crystal  symmetry  system  theory  remark  result
Y2(CN2)3  R-3c  (01-12) surface, ending in N over C  r2SCAN  -  surface energy 0.54 J/m²
monoclinic Ga₃LaCaS₇  P2₁  N_S, Wyckoff position 2a at (0.3, 0.62, 0.73), chemical potentials most favourable to the defect  r2SCAN with HSE06 band edges  further charges may be stable  formation energy with Fermi level in mid gap 1.02 eV
monoclinic Ba₃Sb₄O (0 1 1) surface  P2₁/c  Sb-terminated, with Sb beneath, from the bulk band edges  r2SCAN+rVV10  -  ionization potential 4.45 eV
orthorhombic Sr₆CoC₂N₇ (0 1 0) surface  P2₁2₁2  terminated by a half layer of N, with C beneath  r2SCAN  -  surface energy 0.70 J/m²
trigonal In₂Au₂CaBa (0001) surface  P-3m1  terminated by a half layer of Ba, with AuIn beneath  r2SCAN  -  outer atoms move out from slab middle (Ba) -0.43 Å
double perovskite barium indium niobate (1 0 0) surface  -  InNbO₄-terminated, with O beneath, from the bulk band edges  HSE06  -  electron affinity 1.74 eV
trigonal SrGeTeO₆  P312  Te_Ge  r2SCAN with HSE06 band edges  further charges may be stable  emission width at 300 K (hole capture at charge +1) 0.76 eV
orthorhombic Cu₂Sr₂O₅ (1 0 0) surface  Pbam  terminated by a half layer of O, with SrO beneath  r2SCAN  -  tensile surface stress averaged over directions 0.2 N/m